- Sr₂Ca₄TeSeS₄ [C2, no. 5]: optB86b-vdW (remark: doubtful: it includes the strain energy of another functional's geometry) excess enthalpy over a mechanical mixture of C2 Sr₂Ca₄TeSe₅ and C2 Sr₂Ca₄TeS₅ 3.754 meV/atom